DFT results

GaRhS [Pmn21, orthorhombic]
functional: RPA@r2SCAN
enthalpy of formation: -0.6 eV/atom

Sn3HfO8 [P-4m2, tetragonal], under uniaxial strain of -1% in the [001] direction
functional: DD-r2SCANH
computed min. direct gap: 5.540 eV

CuTi3N2 [P63/mmc, hexagonal]
functional: PET-MAD-S 1.6 (machine-learned potential)
C44: 64.56 GPa
ν_VRH: 0.302
polycrystalline longitudinal sound velocity: 7.221 km s⁻¹
shear sound speed (polycrystalline): 3.848 km s⁻¹
Debye temperature ΘD from the average sound velocity: 570.2 K

RhTaNb2 [P4/mmm, tetragonal]
functional: PBEsol+DMFT
computed E_gap: 0.0 eV

RbLi2YCl6 [R-3], at 2 GPa
functional: r2SCAN+D3(BJ)-ATM
ε(0): 7

Au5Sr [P6/mmm, hexagonal]
functional: DFT-LDA
enthalpy of formation: -0.5 eV/atom

Fe2CrI6 [C2/m, monoclinic]
functional: r2SCAN meta-GGA
electronic DOS in a window of about ±0.2 eV centered on the Fermi energy: 0.364 states/eV per atom
spin polarization P close to the Fermi level: 50.20 %
highest spin magnetic moment among all atomic sites: 3.728 μ_B

LiNbO3-type TiZnO3 [R3c, rhombohedral], under uniaxial strain of +0.8% in the [1-100] direction
functional: TASK
computed E_gap: 3.7 eV
expt.: unstrained TiZnO3 (R-3): band gap 3.1 eV